formula; space group; system; functional; remark; result
Fe5Si; P-3m1; -; DFT (PBEsol); -; "lattice parameter a 3.925 angstrom; cell parameter along the c axis 4.813 angstrom"
Ga3Al4BN8; Cm; neutral B_i defect, 48-atom host supercell; DSH; -; "theoretical energy gap between occupied and unoccupied states 1.976 eV; cell spin magnetic moment 1 μ_B; largest single-site spin moment (m_max) 0.191 μ_B"
Si2CGe; Pmc21; neutral Ge_Si defect (site 3 of 4), pure-element reservoirs, 32-atom supercell; GAM; doubtful: it includes the strain energy of another functional's geometry; E_form 0.35 eV
YPd2Ga; Pnma; (110) face, 7.6 Å thick; r2SCAN meta-GGA; -; surface formation energy 1.31 J m⁻²
Co2AgAl4; R3m; (11-20) face, 7.0 Å thick; DFT (PBEsol); -; total magnetic moment per atom 0.30 μB per atom
spinel manganese dioxide; -; -; r2SCAN meta-GGA; not the ground state; total magnetic moment per atom 1.00 μB per atom
Ag2InSbSe4; Aem2; -; PET-MAD-S 1.6 (machine-learned potential); -; ΔHf -0.30 eV per atom
Sc2CoGa; P4/mmm; -; HSE06 hybrid DFT; -; "density of states N(E) averaged over approximately EF ± 0.4 eV 0.352 states/eV per atom; spin polarisation near the Fermi level 21.53 %; largest single-site spin moment (m_max) 1.781 μ_B"
InSn; Pmmn; (001) face, 20.1 Å thick; rev-vdW-DF2; doubtful: it includes the strain energy of another functional's geometry; surface formation energy 0.57 J m⁻²
LaTa2Ru3; P4/mmm; -; r²SCAN+SOC; -; density of states N(E) averaged over approximately EF ± 0.4 eV 0.550 states/eV per atom
Mg4W3TeO16; C2; -; DFT (PBEsol); doubtful; directional harmonic mean hole mass ⟨1/mh*⟩⁻¹ 4.631 m₀
Sr2AgCu3Sb4; P-4m2; neutral Sr vacancy, 40-atom cell; r²SCAN+D4+SOC; -; density of states N(E) averaged over approximately EF ± 0.4 eV 0.331 states/eV per atom
La4GeAs2; I-42d; Bi substituting for Ge, 1 in 4; DFT-LDA; -; density of states N(E) averaged over approximately EF ± 0.4 eV 0.784 states/eV per atom
Ru4SeCl9Br2; P1; middle pair; rVV10; -; density of states N(E) averaged over approximately EF ± 0.4 eV 0.714 states/eV per atom
TiV2C2; Immm; N_C defect, 25% N doping; r²SCAN-L; -; density of states N(E) averaged over approximately EF ± 0.4 eV 0.460 states/eV per atom
CaCu2In; Pmma; (001) face, 14.3 Å thick; r2SCAN meta-GGA; -; surface formation energy 0.69 J m⁻²
Hf2TiGeO8; Pmmm; -; HSE06 hybrid DFT; -; "theoretical widest band gap in the vicinity of the Fermi level 3.471 eV; theoretical energy gap between occupied and unoccupied states 3.471 eV"
CaVGe3; P63/mmc; (10-10) face, 21.3 Å thick; HISS; -; E_vac − EF 4.06 eV
Sr3Al2Ge4; C2/m; (110) face, 11.8 Å thick; r²SCAN+D3(BJ); -; surface formation energy 0.95 J m⁻²
LaTlSSe; R3m; -; r2SCAN meta-GGA; -; CBM effective mass 1.02 m₀
FeNi5B6; Amm2; Al_B defect (site 1 of 4), substitution level 1/18; DFT (PBEsol); -; "density of states N(E) averaged over approximately EF ± 0.4 eV 0.364 states/eV per atom; spin polarisation near the Fermi level -5.09 %; cell spin magnetic moment 2.375 μ_B; largest single-site spin moment (m_max) 0.787 μ_B"
YGaF6; Fm-3m; (001) face, 8.1 Å thick; HSE06 hybrid DFT; -; surface formation energy 0.64 J m⁻²
MnFe6Al5; -; film, in (010) orientation,, thickness ≈ 12 Å, indexed as {110} in the underlying cubic cell, Sn substituted for the outermost Al; DFT (PBEsol); -; "density of states N(E) averaged over approximately EF ± 0.2 eV 0.977 states/eV per atom; spin polarisation near the Fermi level -21.09 %; largest single-site spin moment (m_max) 1.806 μ_B"
Ni2CuAl3; P4/mmm; Mn_Cu defect, substitution level 1/4; PET-OMat-S (machine-learned potential); -; substitutional energy 0.02 eV